r2SCAN gives Au2TaAl [P4mm] a first-neighbor distance r(Au–Al) of 2.68 Å, a first-neighbor distance r(Ta–Al) of 2.81 Å and a first-neighbor distance r(Au–Ta) of 2.86 Å.
r2SCAN predicts that Sc4GaC2Sb [P-6m2, #187] has a first-neighbor distance r(Sc–C) of 2.26 Å, a first-neighbor distance r(Sc–Ga) of 3.02 Å and a first-neighbor distance r(Sc–Sb) of 3.11 Å.
r2SCAN predicts that SrRhCuH6 [P312] has a first-neighbor distance r(Rh–H) of 1.67 Å, a first-neighbor distance r(Cu–H) of 1.79 Å and a first-neighbor distance r(Sr–H) of 2.39 Å.
r2SCAN predicts that La2SnSi2 [Cmmm, #65] has a minimum Si–Si interatomic distance of 2.38 Å, a first-neighbor distance r(Sn–Si) of 2.97 Å and a first-neighbor distance r(La–Si) of 3.15 Å.
r2SCAN+rVV10 gives RbTlMoS4 [Cmcm, #63] a first-neighbor distance r(Mo–S) of 2.18 Å, a first-neighbor distance r(Tl–S) of 3.12 Å and a first-neighbor distance r(Rb–S) of 3.35 Å.
r2SCAN+rVV10 gives C26H20N2 [C2, #5] a first-neighbor distance r(C–H) of 1.08 Å, a first-neighbor distance r(C–N) of 1.28 Å and a minimum C–C interatomic distance of 1.38 Å.
r2SCAN predicts that Zr2CoAs [Amm2, #38] has a first-neighbor distance r(Co–As) of 2.51 Å and a first-neighbor distance r(Zr–Co) of 2.66 Å.
r2SCAN+rVV10 predicts that SrCaPd [P2_1/m, #11] has a minimum Pd–Pd interatomic distance of 2.83 Å, a first-neighbor distance r(Ca–Pd) of 2.93 Å and a first-neighbor distance r(Sr–Pd) of 3.12 Å.
r2SCAN gives Y3AuGe3 [C2/m, #12] a first-neighbor distance r(Au–Ge) of 2.58 Å, a minimum Ge–Ge interatomic distance of 2.58 Å and a first-neighbor distance r(Y–Ge) of 2.96 Å.
r2SCAN+U predicts that MgCoGe2O6 [P2_1/c, #14] has a first-neighbor distance r(Ge–O) of 1.71 Å, a first-neighbor distance r(Mg–O) of 2.01 Å and a first-neighbor distance r(Co–O) of 2.04 Å.
r2SCAN predicts that MgAg4Ga [P4/mmm] has a first-neighbor distance r(Ag–Ga) of 2.80 Å and a first-neighbor distance r(Mg–Ag) of 2.86 Å.
r2SCAN gives Mg4Sn [Imma, #74] a minimum Mg–Mg interatomic distance of 2.92 Å and a first-neighbor distance r(Mg–Sn) of 3.08 Å.
r2SCAN predicts that FeNiCu [P4/nmm, #129] has a first-neighbor distance r(Fe–Ni) of 2.49 Å and a minimum Cu–Cu interatomic distance of 2.50 Å.
r2SCAN predicts that Ba3PdIn [C2/m, #12] has a minimum Pd–Pd interatomic distance of 3.01 Å, a first-neighbor distance r(Ba–Pd) of 3.13 Å, a minimum In–In interatomic distance of 3.45 Å and a first-neighbor distance r(Ba–In) of 3.64 Å.
r2SCAN predicts that TiNbPd4 [Pmmm] has a minimum Pd–Pd interatomic distance of 2.73 Å, a first-neighbor distance r(Ti–Pd) of 2.73 Å and a first-neighbor distance r(Nb–Pd) of 2.76 Å.
r2SCAN+U gives Na3V(CO3)(PO4) [P2_1/m, #11] a first-neighbor distance r(C–O) of 1.28 Å, a first-neighbor distance r(P–O) of 1.53 Å, a first-neighbor distance r(V–O) of 2.11 Å and a first-neighbor distance r(Na–O) of 2.30 Å.
r2SCAN predicts that RuAsO4 [I4_1md, #109] has a first-neighbor distance r(As–O) of 1.85 Å and a first-neighbor distance r(Ru–O) of 1.96 Å.
r2SCAN gives NiCo2IrSe8 [P2/m, #10] a first-neighbor distance r(Co–Se) of 2.44 Å, a minimum Se–Se interatomic distance of 2.45 Å, a first-neighbor distance r(Ir–Se) of 2.49 Å and a first-neighbor distance r(Ni–Se) of 2.49 Å.
r2SCAN predicts that Ta2RuPt [P4/mmm, #123] has a first-neighbor distance r(Ta–Pt) of 2.80 Å and a first-neighbor distance r(Ta–Ru) of 2.80 Å.
r2SCAN gives Zn4Si2O7(OH)2 [Cm, #8] a first-neighbor distance r(H–O) of 0.96 Å, a first-neighbor distance r(Si–O) of 1.62 Å and a first-neighbor distance r(Zn–O) of 1.92 Å.
r2SCAN+rVV10 gives SrCa2InO [P4/mmm, #123] a first-neighbor distance r(Ca–O) of 2.42 Å, a first-neighbor distance r(Sr–O) of 2.61 Å and a first-neighbor distance r(Sr–In) of 3.42 Å.
r2SCAN gives Cu6NiGeS8 [F-43m, #216] a first-neighbor distance r(Ni–S) of 2.18 Å, a first-neighbor distance r(Cu–S) of 2.23 Å and a first-neighbor distance r(Ge–S) of 2.25 Å.
r2SCAN gives LiAgBi2S4 [P2/m] a first-neighbor distance r(Li–S) of 2.76 Å, a first-neighbor distance r(Ag–S) of 2.77 Å and a first-neighbor distance r(Bi–S) of 2.82 Å.
r2SCAN+rVV10 gives Pr2Bi [I4/mmm] a minimum Pr–Pr interatomic distance of 3.28 Å and a first-neighbor distance r(Pr–Bi) of 3.31 Å.
r2SCAN predicts that Sr2CaTeO6 [Fm-3m, #225] has a first-neighbor distance r(Te–O) of 1.91 Å, a first-neighbor distance r(Ca–O) of 2.21 Å and a first-neighbor distance r(Sr–O) of 2.92 Å.
r2SCAN gives LaIn2Sn [P4/mmm, #123] a minimum In–In interatomic distance of 3.34 Å and a first-neighbor distance r(La–Sn) of 3.34 Å.
r2SCAN predicts that Sr3Cu2Al9 [Immm] has a first-neighbor distance r(Cu–Al) of 2.52 Å, a minimum Al–Al interatomic distance of 2.70 Å and a first-neighbor distance r(Sr–Al) of 3.24 Å.
r2SCAN+rVV10 gives BaSr3Pt [Pmn2_1, #31] a first-neighbor distance r(Sr–Pt) of 2.95 Å and a first-neighbor distance r(Ba–Pt) of 3.02 Å.
r2SCAN+U+rVV10 predicts that Rb2NaMnI6 [R-3m] has a first-neighbor distance r(Mn–I) of 2.82 Å, a first-neighbor distance r(Na–I) of 3.04 Å and a first-neighbor distance r(Rb–I) of 4.04 Å.
r2SCAN+U gives CuCo2F6 [P42/mnm] a first-neighbor distance r(Cu–F) of 1.92 Å and a first-neighbor distance r(Co–F) of 1.98 Å.
r2SCAN gives SrScOsO6 [P312, #149] a first-neighbor distance r(Os–O) of 1.88 Å, a first-neighbor distance r(Sc–O) of 2.09 Å and a first-neighbor distance r(Sr–O) of 2.53 Å.
r2SCAN predicts that BaMnH9 [P6_3/mmc, #194] has a first-neighbor distance r(Mn–H) of 1.50 Å and a first-neighbor distance r(Ba–H) of 2.72 Å.